{"compound": "NbMo2C2", "space_group": "R-3m, rhombohedral", "method": "DFT (r2SCAN)", "ρ [g/cm^3]": 8.548, "mean NN distance [Å]": 2.133, "cell parameter a [Å]": 3.064, "unit cell dimension c [Å]": 22.13, "⟨d⟩ from the Mo site to its 3 NNs [Å]": 2.109}
{"compound": "VRuRhPt", "space_group": "Pmmm", "method": "DFT (r2SCAN)", "ρ [g/cm^3]": 13.59, "mean NN distance [Å]": 2.662, "cell parameter a [Å]": 3.752, "lattice parameter b [Å]": 3.778, "unit cell dimension c [Å]": 3.880, "⟨d⟩ from the V site to its 12 NNs [Å]": 2.690}
{"compound": "K2SiGeH6", "space_group": "Pm, monoclinic", "method": "DFT (r2SCAN)", "ρ [g/cm^3]": 1.863, "mean NN distance [Å]": 1.822, "cell parameter a [Å]": 4.777, "lattice parameter b [Å]": 5.328, "unit cell dimension c [Å]": 6.892, "interaxial angle β in the conventional cell [deg]": 110.0}
{"compound": "NaSrAlF6", "space_group": "P312, trigonal", "method": "hybrid DFT (HSE06)", "ρ [g/cm^3]": 3.291, "cell parameter a [Å]": 5.411, "unit cell dimension c [Å]": 5.006}
{"compound": "Ba2H2AtCl", "space_group": "P4mm, tetragonal", "method": "DFT (r2SCAN)", "ρ [g/cm^3]": 5.078, "mean NN distance [Å]": 2.906, "average distance from At to its 14 nearest neighbors [Å]": 3.980, "average distance from Cl to its 14 nearest neighbors [Å]": 3.680}
{"compound": "Cr5Ta", "space_group": "P6/mmm, hexagonal", "method": "DFT-PBEsol", "ρ [g/cm^3]": 9.486, "mean NN distance [Å]": 2.442, "cell parameter a [Å]": 4.726, "unit cell dimension c [Å]": 3.990, "⟨d⟩ from the Cr site to its 12 NNs [Å]": 2.604}
{"compound": "CuAgTe4O10", "space_group": "P-1", "method": "rVV10", "ρ [g/cm^3]": 5.774, "mean NN distance [Å]": 1.949, "cell parameter a [Å]": 5.401, "lattice parameter b [Å]": 6.738, "unit cell dimension c [Å]": 7.770, "⟨d⟩ from the Te site to its 3 NNs [Å]": 1.950}
{"compound": "SrYGa2", "space_group": "Amm2", "method": "DFT-PBEsol", "ρ [g/cm^3]": 4.961, "mean NN distance [Å]": 2.866, "cell parameter a [Å]": 4.160, "lattice parameter b [Å]": 4.350, "unit cell dimension c [Å]": 11.69, "⟨d⟩ from the Y site to its 6 NNs [Å]": 3.075}